Simulation summary

Crystal, Case, Theory, Remark, Result
reaction CN* → C* + N* on Si-terminated TiSi(210) (axes b < c < a), -, RPBE//rev-vdW-DF2, -, reaction barrier measured from the adsorbed reactant 1.56 eV
gaseous GaF(NH2)⁻, "singlet, anion of: amidofluorogallium", ωB97X-D3(BJ), -, Ga-F internuclear distance 1.891 angstrom; Ga-N internuclear distance 1.933 angstrom; ∠F–Ga–N 94 °
wurtzite GaN with Li on 4.17% of the cation sites and Ti on 8.33% of the cation sites, "stress-free, one quasi-random Ga42Ti4Li2N48 cell", LDA, the same calculation in r2SCAN+rVV10 missed its lab check, εxx^∞ (x ⊥ c) 6.01; ε∞ (E ∥ c) 6.22
"Zr-terminated CuAl2-type Zr2Si(110) with a flat, clean surface", "cut with its top layer 0.87 Å above the next (Si) layer, primitive surface cell", r²SCAN, -, "change in the topmost interlayer distance, relative to its unrelaxed value -18.0 %"
clean Mo(110) surface, "reaction [O]* + MoCl5 → Cl* + [O]MoCl4 at a full inhibitor layer of CF3COOH (bound by CF3COOH → C2OF3* + O* + ½ H2; 3.9 per nm²), surface cell area 1.54 nm², p = 10 Pa", transition-state theory on optB88-vdW//r2SCAN+rVV10, not checked against measurements; with estimated vibrations, "Arrhenius activation energy of the reaction from the adsorbed state at 400 °C 0.63 eV; log10 of the surface reaction rate constant relative to the adsorbed state, k in s⁻¹, T = 400 °C 7.2; common logarithm of the rate coefficient for the reverse process (per second) at 400 °C 12.0; log10 of the reactive sticking coefficient at 400 °C -4.5"
gaseous Fe(OAc)2, name: bis(acetato)iron, B2GP-PLYP-D3(BJ)//ωB97X-D3(BJ), not checked against measurements, VIE 8.84 eV; first adiabatic ionization energy 8.31 eV
gaseous tris(dimethylamido)(isopropyl)tin (Sn(iPr)(NMe2)3), "C atom (bonded to 3 H and N; one of 6 alike), one molecule in free space", RPBE ΔSCF on r2SCAN+rVV10 geometries, -, binding energy Eb of the carbon 1s level with respect to the vacuum level on a scale anchored to one measured peak 290.71 eV; C 1s chemical shift referenced to the carbon atom bonded to 4 H in the free CH4 molecule -0.13 eV
4H-silicon carbide, "F_C–v_Si, h site of Si, k site of C, net magnetization 2 μB in the +1 charge state and 1 μB in the 0 charge state, 0 charge state in a metastable structure", DD-r2SCAN, such values missed their lab check, full width at half maximum of the emission band at 0 K for electron capture at charge +1 0.40 eV; PL band width W(0 K) for hole capture by the 0 state 0.38 eV
β-Si3N4(0001) with 6.0 OH and 6.0 NH per nm², "tetrakis(ethylmethylamido)hafnium adsorbed, 1.50 nm² cell, gas at 10 Pa", transition-state theory on ωB97M-V//r2SCAN+rVV10, not checked against measurements; the slab has a lower form, "log10 θeq of the intact molecule at 250 °C, neglecting reactions -6.3"
intermediate formed when ZrCl4 undergoes gas-phase ligand exchange with Al(C2H5)3 to yield Zr(C2H5)Cl3 and Al(C2H5)2Cl, "S = 0, new bonds formed and old bonds not yet broken", ωB97M-V//ωB97X-D3(BJ), not checked against measurements, "H(298 K) − ΣH(free reactants, 298 K) -87.2 kJ/mol"
F on O's site in a stack of monoclinic HfO2(010) between TiN(001) electrodes, "2.1 Å from the electrode's outer plane at interface 1, at a site bonded to 3 Hf + 1 Ti, 9.4×10¹³ per cm²", HSE, one site in one model; includes another atom's leaving its site, Bader electrons gained by the electrode from the defect 0.55; net atomic charge of F from Bader analysis -0.81 e
clean W(110) surface, "tetrakis(ethylmethylamido)hafnium adsorbed on a full inhibitor layer of 3-hexyne (bound by hexyne → C6H9* + ½ H2; 3.4 per nm²), less one molecule per cell,, in-plane cell area 1.48 nm²", r2SCAN+rVV10, -, shortest distance from the molecule's H to the surface's W 2.97 angstrom; precursor Hf height relative to the top of the undisturbed layer (highest heavy atom) 3.0 angstrom; Q_Bader(adsorbate) -0.02 e
the gas-phase protolysis Mo(N(CH3)2)4 + HCl → Mo(N(CH3)2)3Cl + HN(CH3)2, -, r2SCAN-D4//ωB97X-D3(BJ), the same calculation in ωB97M-V missed its lab check on activation energies, singlet TS enthalpy relative to isolated reactants (T = 298 K) -5.2 kJ/mol
HfBr4 on an a-SiO2 surface with an OH density of 4.1 nm⁻², "non-dissociative adsorption, θ = 0.69 nm⁻²", r2SCAN+rVV10, "this method missed its lab check; distant slab atoms move, so it may depend on the cell's size; one small patch, and a learned potential made the glass; the surface is metastable, as it has a lower form", binding energy to the surface (negative if bound) -1.27 eV
amorphous ternary oxide containing indium and zinc in a mole ratio of 1 to 1, "O atom (bonded to 4 Zn at 1.91 to 2.03 Å), quenched sample no. 1, free of defects", HSE06 on r2SCAN geometries, such values missed their lab check; a learned potential made the glass, C_Q(¹⁷O) 1.17 MHz
the gas-phase dissociation SnMe3(Me-amd)⁺ → SnMe2(Me-amd) + CH3⁺, "Me-amd: N,N'-dimethylacetamidinato", ωB97M-V//ωB97X-D3(BJ), not checked against measurements, ΔE_diss(0 K) 5.55 eV